DFT results

Rh3Zr2Hf, (001)-oriented slab, about 15 Å thick (on the ordered crystal's own axes) / HSE / density of electronic states g(E) within roughly 0.2 eV on either side of the Fermi level 0.356 states/eV per atom
Co4RhTi (No. 216), titanium-site zirconium, 1 in 4 / r²SCAN (remark: doubtful) / ΔE_sub -0.14 eV
Sn2Au9W (No. 1), close pair / HSE / density of electronic states g(E) within roughly 0.4 eV on either side of the Fermi level 0.319 states/eV per atom
Hg2Cd2MgTe5 (No. 44), (010)-oriented surface, 6.9 Å film / r²SCAN / surface energy 0.26 J m⁻²
GaIr2CaSi, (100)-oriented slab, about 8 Å thick (on the ordered crystal's own axes), with La for the outermost Ca / r²SCAN (remark: doubtful) / density of electronic states g(E) within roughly 0.2 eV on either side of the Fermi level 0.401 states/eV per atom
La4Ti2Zn2BiAs3O4 (Fmm2) / PBEsol+DMFT / computed E_gap 0.00 eV
hexagonal La2O3 (No. 164), (10-11)-oriented surface, 11.8 Å film / GGA-PBEsol / conduction band minimum below the vacuum level 1.12 eV [lab value: La2O3 (P-3m1): electron affinity = 1.9 eV]
AlPt6Mg5 (No. 71), (001)-oriented surface, 12.4 Å film / GGA-PBEsol / density of electronic states g(E) within roughly 0.2 eV on either side of the Fermi level 0.403 states/eV per atom
Ir2Ru4MoW (No. 38), neutral ruthenium-site vacancy (site 2 of 3), 32-atom cell / r2SCAN+rVV10+SOC / density of electronic states g(E) within roughly 0.4 eV on either side of the Fermi level 0.694 states/eV per atom
La4PSe2S (No. 139) / LDA / computed E_gap 0.00 eV
Pt3VS4Se4, platinum-site iron (next to 3 S and 3 Se) in a sheet, 1 in 9 / r²SCAN / lattice constant a 3.527 angstrom / lattice constant b 12.13 angstrom / separation of the outermost nuclei along the surface normal 3.156 angstrom / ⟨d⟩ from the doped site to its 6 NNs 2.363 angstrom / ΔA_atom/A_atom -1.103 %
hexagonal Cu3P, phosphorus-site arsenic, 1 in 6 / optB88-vdW / density of electronic states g(E) within roughly 0.4 eV on either side of the Fermi level 0.163 states/eV per atom
MoW (No. 38) / r²SCAN / density of electronic states g(E) within roughly 0.2 eV on either side of the Fermi level 0.501 states/eV per atom
InZnAgSe3 (No. 8), indium-site thallium, 1 in 6 / mBEEF / computed largest Eg near the Fermi energy 0.325 eV / computed energy gap between occupied and unoccupied states 0.325 eV
CrB-type MnB / r2SCAN+rVV10 / enthalpy of formation -0.51 eV/atom [lab value: MnB (Pnma): formation enthalpy = -75.31 kJ/mol (298 K)]
Zn5Cd2S6Se (No. 160), neutral sulfur-site vacancy (site 5 of 6), 42-atom cell / SCAN0 / computed largest Eg near the Fermi energy 2.288 eV / computed energy gap between occupied and unoccupied states 2.288 eV
Ga4V2Sc (No. 139) / WC (remark: doubtful: it includes the strain energy of another functional's geometry) / enthalpy of formation -0.45 eV/atom
Cu4Au4Ge (No. 139), gold-site cadmium, 1 in 12 / PET-OMAD-S (machine-learned potential) / ΔE_sub 0.04 eV
CdTe (Pbca), (010) surface, 4.6 Å film / WC / computed E_gap 2.39 eV [lab value: bulk CdTe (β, F-43m): band gap = 1.44 eV (300 K)]
TaRu3 (R-3m), (0001) surface, 8.8 Å film / PET-OMAD-S (machine-learned potential) / surface energy 2.52 J m⁻²
SnRuLa (No. 12) / GGA-PBEsol / enthalpy of formation -0.57 eV/atom
NaCl-type ScP, phosphorus-site sulfur, 1 in 27 / SevenNet-0 (machine-learned potential) / ΔE_sub -1.13 eV
Pd3S (No. 63), (100)-oriented surface, 3.7 Å film / r2SCAN+SOC / density of electronic states g(E) within roughly 0.2 eV on either side of the Fermi level 0.915 states/eV per atom
TlSe-type GaInSe2, (100)-oriented surface, 8.1 Å film / TM / vacuum work function 4.99 eV